- TiIrCu2 in P4/nmm: HSE06 theoretical band gap 0.00 eV
- Na3ScCl6 in R-3: HSE06 theoretical band gap 5.75 eV
- Al5P4Sb in R3m, +1% biaxial strain in the (0001) plane: HSEsol theoretical band gap 0.62 eV
- MgScCu4 in F-43m, under uniaxial strain of +1% in the [111] direction: LDA theoretical band gap 0.00 eV
- La2CuZnN in P4/mmm: HSE06 theoretical band gap 0.00 eV
- FrKI2 in R-3m, -1.5% equibiaxial strain in (0001): BEEF-vdW theoretical band gap 3.62 eV
- SnSiO4 in I-4: WC theoretical band gap 3.43 eV
- diamond-cubic Ge: LDA theoretical band gap 0.29 eV
- IrPdCuAl in F-43m: LDA theoretical band gap 0.00 eV
- LuScZnIn in I4/mmm: rev-vdW-DF2 theoretical band gap 0.00 eV
- Zr3SeS5 in R3, +1% equibiaxial strain in (0001): SCAN+rVV10 theoretical band gap 1.24 eV
- CdHg2S2Se in Cmc2_1: HSE06 theoretical band gap 0.85 eV
- CsRbLu2O4 in P-6m2: PBEsol theoretical band gap 2.72 eV
- Ge5S4Se in C2/m: PBEsol theoretical band gap 0.00 eV
- CsAgPo in P4/nmm: r2SCAN theoretical band gap 0.80 eV
- MgMn6Se5Te2 in R3m, at the lattice parameters of MgZn6Se5Te2: r2SCAN theoretical band gap 0.00 eV
- MgAu2F8 in C2/m: r2SCAN+D3(BJ) theoretical band gap 2.13 eV
- Ti3Pd5 in P4/mmm, +3% equibiaxial strain in (001): WC theoretical band gap 0.00 eV
- half-Heusler TiPdGe: GW (G₀W₀@PBE) theoretical band gap 0.82 eV
- ScTiCo4 in F-43m: LDA (VWN) theoretical band gap 0.00 eV
- NaAlS2 in C2, at the lattice parameters of NaAlSe2: r2SCAN theoretical band gap 3.67 eV
- Ga4P3As in P-43m, at the lattice parameters of Ga4P3Sb: HSE06 theoretical band gap 1.83 eV [experiment: GaP0.75As0.25 (alloy, F-43m): band gap 2.12 eV (300 K, indirect, single-crystal epitaxial film, optical measurement)]
- Ti5Ru in P4/mmm: HSE06 theoretical band gap 0.00 eV
- Ba2CdIn in Fm-3m: r2SCAN theoretical band gap 0.00 eV